Calculated properties

F on O's site next to F on O's site in cubic Sc2O3 (Ia-3) (charge 0, atom: F with 4 Sc at 2.06 to 2.66 Å, 1 F at 2.35 Å and 2 O at 2.59 to 2.66 Å, part of the defect) was studied in HSE06 ΔSCF on r²SCAN geometries (remark: such values missed their lab check, which had only other elements), where its F 1s binding energy minus that of fluorine substituting for oxygen in charge state +1 equals -0.79 eV.

Bi on Se's site in wurtzite CdSe (P63mc) was studied in HSE06 hybrid DFT (remark: not checked against measurements), where its zero-phonon energy for hole capture at a centre of charge -1 equals 1.07 eV, its dFC (hole capture, initial charge state -1) equals 0.32 eV, its average phonon energy for hole capture in charge state -1 equals 16 meV, its Huang–Rhys factor (lower bound) for hole capture in the -1 charge state equals 19.4, its classical barrier ΔEb for non-radiative hole capture in the -1 charge state equals 0.46 eV and its luminescence band maximum for radiative capture of a hole by the defect with charge -1 equals 0.76 eV.

H interstitial near the interfaces of ZrO₂ on SiO₂ on Si(001) (2.7 Å into the amorphous SiO2 from interface 3, the second interface of SiO2 with ZrO2, bonded to 1 O at charge +1, bonded to 1 Si at charge -1) was studied in HSE06 hybrid DFT (remark: one site in one model), where its spin-only total magnetic moment of the supercell, charge state -1 equals 0.00 μB, its nearest-neighbor distance of the H atom, to Si, charge state -1 equals 1.451 Å and its net atomic charge on the H atom from IAO population analysis, charge state -1 equals -0.16 e.

The removal of one surface atom as SiBr4(g) on 4H-SiC(0001) (top Si atoms each bonded to one H) after replacing 12.2 H/nm² with Br (0.98 nm² cell) was studied in r²SCAN+rVV10 (remark: not checked against measurements; a rebuilt layer, which a real surface needn't reach; an upper bound; on the hexagonally stacked one of this polytype's two terraces), where its lowest-energy removal cost among the sites examined, any ligands taken off the surface equals -0.02 eV.

Within HSE06 hybrid DFT, Zr hopping between interstitial positions in cubic boron monoarsenide (path: the lowest for long-range travel, charge 0) (remark: not checked against measurements) is found to have a migration barrier of 2.32 eV, a migration volume (positive if pressure raises the barrier) of 8.4 Å³, a strain derivative of the migration barrier for biaxial strain in the (001) plane (tensile positive), minimum over orientations of -181 meV/%, a dE_m/dε for in-plane biaxial strain, (001) plane (ε > 0 in tension, max. over orientations) of -30 meV/%, a min. dE_m/dε over orientations (uniaxial stress ∥ [110], tensile ε > 0) of -191 meV/% and a (∂Em/∂ε)_max over orientations, uniaxial stress along [110], tension positive of 13 meV/%.

Within LAK with a full core hole on r²SCAN geometries, an O atom (neighbours Ga at 1.81 Å (which has 4 O), Ga at 1.95 Å (5 O), In at 2.22 Å (6 O); 2.66 Å from the defect) at an O vacancy (charge 0; the missing O was bonded to 1 In and 3 Ga; nearest metals Ga at 1.6 Å, Ga at 1.7 Å, Ga at 2.3 Å, In at 2.7 Å and Ga at 3.2 Å) in a-InGaO (In:Ga = 1:2) (1 eV broadening, energy scale calibrated to ZnO's measured peak) (remark: not checked against measurements; a learned potential made the glass) is found to have an O K-edge absorption cross section at the 1st of 4 peaks of 0.84 Mb, an O K-edge absorption cross section at the 2nd of 4 peaks of 0.83 Mb, an O K-edge XANES intensity at the top of peak 3 of 4 (as a cross section) of 0.64 Mb and a peak absorption cross section σ_peak at the oxygen K edge (4th peak out of 4) of 0.40 Mb.

a heterostructure of monolayer PtSe₂ on polar monolayer CuInP₂Se₆ (√3×√3 on 1×1 cells, rotated by 30°, the polar layer strained to fit, the polar layer's dipole towards PtSe2, which lies on its side with the Cu) was studied in rev-vdW-DF2 (remark: not checked against measurements; sensitive to the choice of valence shells), where its binding energy per area between adjacent layers equals 20.17 meV/Å^2 and its perpendicular distance between facing atomic planes of neighbouring layers equals 3.010 Å.

Interstitial Pd in GaAl7N8 (Cm) (an ordered alloy) was studied in r2SCAN meta-GGA, where its d_min(Pd–N), q = +4 equals 2.08 Å, its d_min(Pd–N), q = +3 equals 2.14 Å, its d_min(Pd–N), q = +2 equals 2.10 Å, its d_min(Pd–N), q = +1 equals 2.03 Å, its d_min(Pd–N), q = 0 equals 2.03 Å and its d_min(Pd–N), q = -1 equals 2.01 Å.

Within r²SCAN on r²SCAN+rVV10 geometries, a surface N atom (bonded to H and Si, and to C of the adsorbate; 0.2 Å below the adsorbate-free surface's top heavy atom) beside reacted CO (inserted into a surface Si-N bond) on amorphous Si3N4 with 4.3 F and 4.3 NH per nm² (coverage 0.86 per nm²) (remark: one small patch, and a learned potential made the glass; the surface is metastable, as it has a lower form; other products may be lower) is found to have a net Bader charge of the nitrogen atom in the ground state of -1.61 e and a Bader charge of N with the core hole (hole charge included) of -1.36 e.

Within transition-state theory on RPBE with PBEsol's prefactor, a single Ir adatom at a B step (with a triangular microfacet) of Hf(0001) (remark: the same calculation in r2SCAN+rVV10 missed its lab check on barriers; the adatom is metastable, as it's lower once it enters or rearranges the surface; the program warned about an electronic state) is found to have a hopping rate per path for step descent at 25 °C of 9.3e-20 s⁻¹, a hopping rate per path for step descent at 100 °C of 1.9e-13 s⁻¹, a hopping rate per path for step descent at 250 °C of 3e-06 s⁻¹ and a hopping rate per path for step descent at 400 °C of 0.029 s⁻¹.

the reaction Sc(Me-amd)Cp2* → Sc(CH3NC(CH3)NCH2)Cp2* + H* on Al/Sc-terminated Al3Sc(111) precovered with 2.0 Me-amd per nm² (2.03 nm² cell, Me-amd: N,N'-dimethylacetamidinate) was studied in RPBE//rev-vdW-DF2 (remark: it binds differently on the clean surface), where its change in transition-state energy from the clean surface, with both energies relative to the gas equals 0.44 eV.

Within r²SCAN+rVV10, HCHO on clean monoclinic ZrO₂(1̄11) (coverage 0.75 per nm², intact) (remark: a bond of the surface opens) is found to have an adsorption-induced deformation energy of the surface of 1.65 eV, an adsorbate strain energy (distortion/interaction analysis) of 1.67 eV, an adsorbate-surface interaction energy E_int at the adsorbed geometry of -5.16 eV, a dispersion component of the adsorption energy from the nonlocal correlation functional of -0.18 eV, a ΔZPVE upon adsorption of 0.17 eV and a highest adsorbate harmonic frequency of 3004 1/cm.

the reaction Ti(CH3NCH2)(N(CH3)2)* → Ti(N(CH3)2)* + CH3NCH2* on Si/Ti-terminated Ti5Si3(0001) was studied in RPBE//rev-vdW-DF2 (remark: the program warned about an electronic state), where its intrinsic activation energy of the surface step, from the adsorbed reactant equals 0.75 eV.

A substitutional Si impurity at the S site (Si_S) in ordered GeSe₀.₇₅S₀.₂₅ (P1̄, #2) (an ordered alloy) was studied in HSE06 hybrid DFT, where its trap level Et − Ev (0/−2) equals 0.60 eV and its trap depth Ec − Et (0/−2) equals 0.86 eV.

Within TASK, a Si vacancy near the interface of HfO2 on Si(001) (1.6 Å into the Si from interface 2, the lower (001) face of Si against HfO2, at a site bonded to 4 Si) (remark: one site in one model; shallow levels aren't counted; the defect moves or rebonds away from this site; includes a wider rearrangement of the stack; a charge may be bound only by the small cell) is found to have a stable charge state q for EF = EV (Si) of 2 e and a stable charge state with the Fermi level at the conduction band minimum of Si of -2 e.

Within optB88-vdW//rev-vdW-DF2, H atom transfer from adsorbed CHOH to the Al-terminated NiAl(100) surface, leaving HCO* (remark: the same calculation in rev-vdW-DF2 missed its lab check) is found to have an intrinsic activation energy of the surface step, from the adsorbed reactant of 0.44 eV.

The band of the bend of CH bonded to two C and three W (mixed with the bend of CH bonded to two C and W; the highest in wavenumber of 3 such; one mode per cell) at the reacting site after the step RuCp2 → Ru(C5H5)* + C5H5* on bare W(110) (1.1 nm² cell) was studied in r²SCAN+rVV10 (remark: the product may have lower forms), where its band composition (share of the assigned motion) equals 50 %.

Within transition-state theory on r²SCAN+rVV10, the reaction Zn-O + H2 → Zn-H + H-O of one molecule with one Zn-O bond in non-crystalline Zn₂SiO₄ (at one 2.07 Å bond picked as typical, with the attacked Zn bonded to 5 O, and the leaving O to 1 Si and 3 Zn at angles of 96°, 117° and 121° to the bond) (remark: not checked against measurements; a learned potential made the glass; may be several orders of magnitude too high; the search is unsure in glasses with a metal; reducing the cations instead may be far more favourable; a higher saddle may lie on the way; no tunnelling or back reaction) is found to have a log10 of the rate constant in s⁻¹ from the pre-reaction complex at 25 °C of -5.1 and a lg r at 25 °C (reaction frequency r per bond in s⁻¹, gas uptake equilibrated at 1 bar) of -26.6.

Within LAK on r²SCAN geometries, a Zn atom (bonded to 4 O at 1.93 to 1.98 Å) in amorphous indium gallium zinc oxide with an atomic ratio of In:Ga:Zn = 3:2:1 (defect-free, quenched sample 6) (remark: such values missed their lab check; a learned potential made the glass) is found to have a nuclear quadrupole coupling constant C_Q of ⁶⁷Zn of -13.6 MHz.

Within r²SCAN with HSE06 band edges, a substitutional Pb impurity at the Be site (Pb_Be) in wurtzite beryllium monoxide (remark: not converged with the cell's size; spin-orbit coupling matters here, and is left out; an unsure finite-size correction; the host's gap may be too narrow) is found to have a trap level Et − Ev (−2/−4) of 8.87 eV and a trap depth Ec − Et (−2/−4) of 0.70 eV.

The reaction H(surface) + 1/2 Cl2(g) → Cl(surface) + 1/2 H2(g) on Ge(100)-(2×1), with one H on each dimer atom, after replacing 6.3 H per nm² by Cl (1.28 nm² cell) was studied in HSE06//r²SCAN+rVV10 (remark: r2SCAN+rVV10 missed its lab check on metals), where its integral reaction energy at this coverage, averaged from zero coverage equals -1.40 eV.

Within r²SCAN+rVV10, vacancy-compensated monoclinic P21/c HfO₂ (12.5 cation% Y, 3.12% of O sites vacant) with the dopants in successively filled adjacent cation layers perpendicular to [010] of the polar phase (stress-free, Hf28Y4O62 cell) is found to have a crystallographic density of 9.435 g/cm3 and an effective phonon frequency of the polar modes of 335 1/cm.

A Ga atom (neighbours O at 1.78, 1.80 and 1.81 Å; nearest metal Zn at 2.87 Å; 1.88 Å from the defect) at an O vacancy (charge +2; the missing O was bonded to 2 Ga and 1 Zn; nearest metals Ga at 1.9 Å, Zn at 2.2 Å, Zn at 3.3 Å, Zn at 3.5 Å and Zn at 3.5 Å) in a-GaZnO (Ga:Zn = 1:5) was studied in LAK ΔSCF on r²SCAN geometries (remark: not checked against measurements; a learned potential made the glass; includes a lasting rearrangement of the glass; without the cell's charged background, about 0.2 eV higher per unit of positive charge), where its EB(Ga 2p) − ⟨EB(Ga 2p, defect-free film)⟩ equals 0.71 eV.

Within HSE06-D3(BJ)//r²SCAN+rVV10, the etch step (*O)3Si(OH) + HF(g) + NH3(g) → (*O)2SiF(OH) + *OH + NH3(g) (HF breaking the Si-O back bond, with NH3 as the proton's relay) on amorphous SiO2 with 2.1 OSiMe3 and 2.1 OH per nm² (at the Si that starts bonded to O at 1.60, O at 1.61, O at 1.62 and O at 1.65 Å, whose 1.61 Å bond breaks, 1.45 nm² cell) (remark: r2SCAN+rVV10 missed its lab check on barriers; a lower path may exist; a proton is already shared or passed in the adsorbed state; one patch of a glass that a learned potential made; one site of one small amorphous model) is found to have an activation energy Ea with respect to the adsorbed reactant state of 1.68 eV.